crystal & symmetry & system & theory & remark & static relative permittivity \\
\hline
cubic perovskite CsCaF₃ & Pm-3m & applied [110]–[001] shear of +2.25% & PBEsol & - & 9.6 \\
WMoS3Se & P3m1 & -1.5% biaxial strain in the (0001) plane & PBE+D3(BJ) & - & 12.8 \\
Ga6P5As & P3m1 & +4.5% shear strain between [0001] and [1-100] & PBEsol & doubtful & 12.7 \\
antifluorite Li₂Se & - & - & RPBE+D3 & - & 7.8 \\